We ran r²SCAN on an additional H atom in a-Pd₇₈Cu₆Si₁₆ (one simulated sample, most stable site, local environment of Pd at 1.80, 1.84, 1.92 and 1.99 Å, neglecting zero-point motion) (remark: this method missed its lab check on diffusion barriers; a learned potential made the glass) and found that its dissolution energy per atom from gaseous H₂ at the most stable site is -0.28 eV.
We ran PBEsol on rescaled r2SCAN geometries on an additional O atom in a-Ta₄N₅ (single structural model, most stable position, neighboring tantalum atoms at 2.09, 2.10 and 2.19 Å, no zero-point correction) (remark: not checked against measurements; a learned potential made the glass) and found that its solution energy per atom at the energetically most favourable site, relative to spin-triplet O₂(g) is -3.93 eV.
When an additional F atom in a-WN (in one cell, at the most stable site, with nearby atoms W 2.15, W 2.15, W 2.26, N 2.39, N 2.41, N 2.41 Å away, without zero-point energy) is calculated with RPBE on rescaled r2SCAN geometries (remark: not checked against measurements; a learned potential made the glass), the dissolution energy per atom from gaseous F₂ at the most stable site is -2.04 eV.
We ran r²SCAN on an additional N atom in a-W₂N (in one cell, at the most stable site, with nearby atoms W 2.09, W 2.09, W 2.09, W 2.14, W 2.19 Å away, without zero-point energy) (remark: not checked against measurements; the glass itself settled at a site, which makes this unsure; a learned potential made the glass) and found that its dissolution energy per atom from gaseous N₂ at the most stable site is -1.37 eV.
We ran RPBE on rescaled r2SCAN geometries on an additional H atom in a-Ta₃₆Si₁₄N₅₀ (in one cell, at the most stable site, with nearby atoms Ta 1.83, Ta 1.90, N 2.24 Å away, without zero-point energy) (remark: not checked against measurements; a learned potential made the glass) and found that its dissolution energy per atom from gaseous H₂ at the most stable site is -0.28 eV.
When an extra O atom in amorphous Ta4N (mean over cells, without zero-point energy) is calculated with r²SCAN (remark: not checked against measurements; a most stable site has a host atom moved to another place, and a lower one may have been missed; a learned potential made the glass), the solution energy per atom at the energetically most favourable site, relative to spin-triplet O₂(g) is -4.36 eV.
We ran r²SCAN on an extra O atom in amorphous Ta50N32O18 (mean over cells, without zero-point energy) (remark: not checked against measurements; a learned potential made the glass) and found that its solution energy per atom at the energetically most favourable site, relative to spin-triplet O₂(g) is -4.29 eV.
We ran RPBE on rescaled r2SCAN geometries on an additional Cl atom in a-Ta₂N (not ZPE-corrected, mean across cells) (remark: not checked against measurements; the glass itself settled at a site, which makes this unsure; a most stable site has a host atom moved to another place, and a lower one may have been missed; a cell of the glass isn't fully settled; a learned potential made the glass) and found that its dissolution energy per atom from gaseous Cl₂ at the most stable site is -0.39 eV.
When an additional Cl atom in a-Ti₃₅Si₂₂N₄₃ (not ZPE-corrected, mean across cells) is calculated with PBEsol on rescaled r2SCAN geometries (remark: not checked against measurements; a most stable site has a host atom moved to another place, and a lower one may have been missed; the glass itself settled at a site, which makes this unsure; a learned potential made the glass), the dissolution energy per atom from gaseous Cl₂ at the most stable site is -1.52 eV.
When an additional O atom in a-MoN (single structural model, most stable position, neighboring molybdenum atoms at 1.96, 2.01 and 2.31 Å, no zero-point correction) is calculated with RPBE on rescaled r2SCAN geometries (remark: not checked against measurements; a most stable site has a host atom moved to another place, and a lower one may have been missed; a learned potential made the glass), the solution energy per atom at the energetically most favourable site, relative to spin-triplet O₂(g) is -2.67 eV.
We ran PBEsol on rescaled r2SCAN geometries on an extra H atom in amorphous TaN (in one cell, at the most stable site, with nearby atoms Ta 1.88, Ta 2.06, Ta 2.22 Å away, without zero-point energy) (remark: not checked against measurements; a learned potential made the glass) and found that its dissolution energy per atom from gaseous H₂ at the most stable site is -0.58 eV.
When an extra O atom in amorphous TiN (mean over cells, without zero-point energy) is calculated with r²SCAN (remark: not checked against measurements; a most stable site has a host atom moved to another place, and a lower one may have been missed; a learned potential made the glass), the solution energy per atom at the energetically most favourable site, relative to spin-triplet O₂(g) is -4.94 eV.
We ran RPBE on rescaled r2SCAN geometries on an extra O atom in amorphous Ir45Ta55 (in one cell, at the most stable site, with nearby atoms Ta 2.10, Ta 2.12, Ta 2.12, Ta 2.29, Ta 2.34 Å away, without zero-point energy) (remark: not checked against measurements; a learned potential made the glass) and found that its solution energy per atom at the energetically most favourable site, relative to spin-triplet O₂(g) is -3.26 eV.
We ran PBEsol on rescaled r2SCAN geometries on an additional H atom in a-Cu₅₀Zr₅₀ (one simulated sample, most stable site, local environment of Zr at 2.04, 2.08, 2.11 and 2.11 Å, neglecting zero-point motion) (remark: the same calculation in r2SCAN missed its lab check on diffusion barriers; a learned potential made the glass) and found that its dissolution energy per atom from gaseous H₂ at the most stable site is -1.05 eV.
We ran PBEsol on rescaled r2SCAN geometries on an additional O atom in a-W₃₆Si₁₄N₅₀ (in one cell, at the most stable site, with nearby atoms Si 1.60, Si 1.65, W 2.65 Å away, without zero-point energy) (remark: not checked against measurements; a learned potential made the glass) and found that its solution energy per atom at the energetically most favourable site, relative to spin-triplet O₂(g) is -3.86 eV.
We ran RPBE on rescaled r2SCAN geometries on an additional O atom in a-Ru₇₀Ta₃₀ (in one cell, at the most stable site, with nearby atoms Ta 2.05, Ta 2.08, Ru 2.11, Ta 2.27, Ru 2.35 Å away, without zero-point energy) (remark: not checked against measurements; a learned potential made the glass) and found that its solution energy per atom at the energetically most favourable site, relative to spin-triplet O₂(g) is -2.31 eV.